When a surface Zn atom (bonded to 4 O; 1.2 Å below the adsorbate-free surface's top heavy atom) beside intact adsorbed iPrOH on ZnO(0001) (wurtzite, hydroxylated, 5.6 bridging OH/nm²) (0.92 nm⁻² coverage) is calculated with r²SCAN on r²SCAN+rVV10 geometries (remark: the slab has an unscreened polarization field; at best metastable, as a reacted form is lower; a bond of the surface opens), the Bader charge of Zn (ground state) is 1.29 e and the Bader charge of Zn (with the core hole, counting its charge) is 1.88 e.
When Zn migration by the vacancy mechanism in NiSi2 (Fm-3m) (on Si's site, paired with a vacancy of Si) is calculated with r²SCAN, the Bader charge of Zn (at the transition state) is 0.38 e, the magnetic moment of Zn (at the transition state) is 0 μB, the relaxation volume (at the transition state) is -7.1 Å³, the shortest Zn-Ni distance (at the transition state) is 2.42 Å and the shortest Zn-Si distance (at the transition state) is 2.62 Å.